Ba2ZnO3 (C2/c); r2SCAN with the gap of HSE06, with independent particles; film's extinction coefficient k at 365 nm: 0.00; film's refractive index n at 365 nm: 2.07
Nd4ZnSe3 (I4/mmm, tetragonal), element: Zn; r2SCAN, harmonic; lowest optical phonon at Γ (negative if imaginary) by r2SCAN: 74 cm⁻¹; highest phonon at Γ without the LO shift by r2SCAN: 176 cm⁻¹; lowest phonon among the waves that double the cell (negative if imaginary) by r2SCAN: 48 cm⁻¹; most imaginary phonon (negative, or 0 if there is none) by r2SCAN: 0 cm⁻¹; top of the phonon spectrum by r2SCAN: 176 cm⁻¹; mean phonon frequency by r2SCAN: 124 cm⁻¹
ThCo2B2 (I4/mmm), (105) surface, no spin; r2SCAN; work function: 3.2 eV
PdCrF6 (P-1, triclinic); r2SCAN+U; shear modulus: 33 GPa; Young's modulus: 81 GPa
ordered Mg0.5Hg0.5Te (R3m, rhombohedral); r2SCAN's bands fitted to HSE06's (with spin-orbit coupling); band gap of the bands used, in HSE06 with spin-orbit coupling: 0.74 eV
BeGaAlTe4 (I-4, tetragonal); HSE06; computed least direct gap: 2.45 eV
KSc5Se8 (C2/m, monoclinic); r2SCAN+rVV10; net magnetic moment: 0.0 μB/atom
WGeAs (C2/m); r2SCAN; shear modulus: 113 GPa; Young's modulus: 276 GPa
Sc3Rh4 (R-3, rhombohedral); r2SCAN+rVV10; width of the hyperbolic range of photon energy: 0.00 eV; chroma C*: 7; lightness L*: 76; redness a*: 5; yellowness b*: 5; least plasma energy over polarisations: 2.75 eV
Mg6CdZnO8 (P4/mmm, tetragonal); Boltzmann equation in r2SCAN; ratio of the best direction's lattice thermal conductivity to the worst's at 300 K by the Boltzmann equation in r2SCAN: 1.09; lattice thermal conductivity in r2SCAN at 300 K in the worst direction: 10.7 W/(m K); mean width of the phonons, as a share of their frequency, at 300 K by the Boltzmann equation in r2SCAN: 2.17 %; mean lattice thermal conductivity at 300 K by the Boltzmann equation in r2SCAN: 11.34 W/(m K)
ilmenite-type ZnGeO3 (R-3); Boltzmann equation in the hybrid HSE06; share of the lattice thermal conductivity that is tunnelling between modes at 300 K by the Boltzmann equation in HSE06: 4.33 %; ratio of the best direction's lattice thermal conductivity to the worst's at 300 K by the Boltzmann equation in HSE06: 1.61; lattice thermal conductivity in its worst direction at 300 K by the Boltzmann equation in HSE06: 6.23 W/(m K); mean width of the phonons, as a share of their frequency, at 300 K by the Boltzmann equation in HSE06: 1.86 %; mean lattice thermal conductivity in HSE06 at 300 K: 8.77 W/(m K)
Sr8P5I (I-4, tetragonal); AMSET without the carriers' screening of phonons (r2SCAN's bands fitted to HSE06's, with spin-orbit coupling); share of polar phonons in the pure crystal's scattering of holes at 600 K: 99 %; ratio of the best axis's peak power factor with holes at 600 K by AMSET to the worst axis's at that doping: 1.0; peak power factor with holes at 600 K by AMSET along the best axis: 4.11 μW/(cm K²); conductivity with 10¹⁹ holes per cm³ at 600 K by AMSET: 9 S/cm; mobility with 10¹⁹ holes per cm³ at 600 K by AMSET: 6 cm²/(V s)
ordered CdSe0.5S0.5 (P3m1, trigonal); HSE06; computed least direct gap: 1.73 eV; computed band gap with spin-orbit coupling: 1.62 eV
TiSnO4 (Cmmm, orthorhombic); r2SCAN (remark: without LO-TO splitting); highest zone-center phonon frequency: 784 cm-1
KBa2LaF8 (I4/mmm, tetragonal); HSE06; computed band gap: 8.8 eV
NaPtGaO4 (Imma, orthorhombic); r2SCAN; bulk modulus: 157 GPa